With DD-RSH-CAM, we obtain for Co on Hf's site in monoclinic HfO2 (P21/c) (remark: this method missed its lab check) a q_max (stable charge states) of 1 e and a lowest charge state that is stable of -2 e.

With r²SCAN with HSE06 band edges, we obtain for interstitial Ti in 4H-SiC (P63mc) (remark: a lower state may be missing) a q_max (stable charge states) of 4 e and a lowest charge state that is stable of 0.00 e.

With HSE06, we obtain for an As-on-Si substitution in alpha-Si3N4 (Wyckoff 6c, CN = 4 (N), d_avg = 1.74 Å) (remark: a further charge may be stable; this method missed its lab check) a q_max (stable charge states) of 1 e and a lowest charge state that is stable of -3 e.

Calculations on interstitial P in 3R-MoS2 (R3m) with HSE06 (remark: a lower state may be missing; a further charge may be stable; this method missed its lab check) yield a q_max (stable charge states) of 0.00 e and a lowest charge state that is stable of -1 e.

Calculations on interstitial N in In3AlAs4 (P-43m) (an ordered alloy) with HSE06 (remark: a lower state may be missing; this method missed its lab check) yield a q_max (stable charge states) of 1 e.

With r²SCAN+rVV10 with HSE06 band edges, we obtain for a Sc-on-W substitution in 2H-WSe2 (remark: this method missed its lab check) a q_max (stable charge states) of 0.00 e.

Calculations on a P-on-Se substitution in cristobalite-like GeSe2 (I-42d) with r²SCAN+rVV10 with HSE06 band edges (remark: this method missed its lab check) yield a q_max (stable charge states) of 1 e and a lowest charge state that is stable of -1 e.

Calculations on a B-on-N substitution in monoclinic ordered In0.125Al0.875N (Cm) (atomically ordered alloy, substitution at the 2a Wyckoff site, 4 neighbouring Al atoms, average site–Al distance 1.94 Å) with DD-RSH-CAM (remark: a further charge may be stable) yield a q_max (stable charge states) of 4 e and a lowest charge state that is stable of -2 e.